compound, case, method, remark, result
bare AlN(10-10), "surface Al atom (bonded to 3 N, and to C of the adsorbate; 0.1 Å above the adsorbate-free surface's top heavy atom) beside reacted AlEt3 (split into C4H10Al (on Al and N) and C2H5 (on Al)), coverage 1.08 per nm²", r2SCAN ΔSCF on r2SCAN+rVV10 geometries, "its lab check passed, but had no case like this; its calibration, in a metal, may not carry over; other products may be lower", "core-level Al 2p3/2 binding energy (from the vacuum level of the adsorbate-free surface, calibrated to one measured line) 77.51 eV"
bare amorphous Al2O3, "surface Al atom (bonded to 4 O; 2.4 Å below the adsorbate-free surface's top heavy atom) beside reacted ZrCl4 (split into Cl3Zr (on Al and O) and Cl (on Al)), coverage 0.90 per nm²", HSE06 ΔSCF on r2SCAN+rVV10 geometries, "its lab check passed, but had no case like this; one small patch, and a learned potential made the glass; its calibration, in a metal, may not carry over; other products may be lower", "core-level Al 2p3/2 binding energy (from the vacuum level of the adsorbate-free surface, calibrated to one measured line) 80.41 eV"
bare Cu(111), "Al atom (bonded to C, and to 3 Cu of the surface) of intact adsorbed AlMe, coverage 1.14 per nm²", r2SCAN ΔSCF on r2SCAN+rVV10 geometries, "its lab check passed, but had no case like this; its calibration, in a metal, may not carry over", "core-level Al 2p3/2 binding energy (from the Fermi level, calibrated to one measured line) 72.73 eV"
adsorbate-free Al (111) facet, "surface Al atom (bonded to 6 Al, and to F of the adsorbate; 0.4 Å above the adsorbate-free surface's top heavy atom; one of 2 alike) beside reacted F2 (split into 2 × F (on Al)), adsorbed at a surface density of 0.91 × 10¹⁴ per cm²", RPBE ΔSCF on r2SCAN+rVV10 geometries, "its lab check passed, but had no case like this; other products may be lower", "core-level Al 2p3/2 binding energy (from the Fermi level, calibrated to one measured line) 72.93 eV; core-level Al 2p3/2 binding-energy shift (relative to the substrate's own line) 0.29 eV"
α-cristobalite SiO2(101) slab with a surface Cl density of 4.9 atoms/nm², "Al atom (in CH3AlCl; bonded to C and Cl, and to 2 Cl of the surface) of reacted AlMe2Cl (split into CH3AlCl2 (with Cl from the slab, on Cl) and CH3 (on Si)), adsorbed at a surface density of 0.61 × 10¹⁴ per cm²", r2SCAN ΔSCF on r2SCAN+rVV10 geometries, "its lab check passed, but had no case like this; its calibration, in a metal, may not carry over; other products may be lower", "core-level Al 2p3/2 binding energy (from the vacuum level of the adsorbate-free surface, calibrated to one measured line) 80.25 eV"
"hydroxylated w-ZnO(10-10), 3.0 OH_t + 3.0 OH_b + 3.0 H2O per nm²", "Al atom (in AlCl2; bonded to 2 Cl, and to 2 O of the surface) of the adsorbed product of the step O-H* + AlCl3 → O-AlCl2* + HCl, adsorbed at a surface density of 0.75 × 10¹⁴ per cm²", HSE06 ΔSCF on r2SCAN+rVV10 geometries, "its lab check passed, but had no case like this; its calibration, in a metal, may not carry over; the product may have lower forms", "core-level Al 2p3/2 binding energy (from the vacuum level of the adsorbate-free surface, calibrated to one measured line) 79.24 eV"
adsorbate-free W (110) facet, "Al atom (in C4H10AlO; bonded to O and C, and to 2 W of the surface) of the adsorbed product of the step AlMe2(OiPr) → AlMe(OiPr)* + Me*, adsorbed at a surface density of 0.88 × 10¹⁴ per cm²", PBEsol ΔSCF on r2SCAN+rVV10 geometries, "its lab check passed, but had no case like this; its calibration, in a metal, may not carry over; the product may have lower forms", "core-level Al 2p3/2 binding energy (from the Fermi level, calibrated to one measured line) 72.73 eV"